First-principles data

amorphous SiO2 with 4.1 OH per 100 Å² of surface, reaction O-[C4H12NSi]* + Hf(MeCp)2Me2 → O-Hf(MeCp)2Me* + [C4H12NSi]Me (Hf(MeCp)2Me2 = dimethylbis(methylcyclopentadienyl)hafnium) at a full inhibitor layer of bis(dimethylamino)dimethylsilane (bound by SiMe2(NMe2)2 + H* → SiC4H12N* + C2H7N; 2.1 per nm²), A = 1.45 nm², P = 10 Pa / transition-state theory on r2SCAN+rVV10 (remark: not checked against measurements; a higher saddle may lie on the way; from a constrained structure, not a true saddle; one patch of a glass that a learned potential made; the slab has a lower form; with estimated vibrations) / log10 of the prefactor of the reaction from the adsorbed state in s⁻¹ at 250 °C 11.5 / log10 of the rate constant from the adsorbed state in s⁻¹ at 250 °C -15.3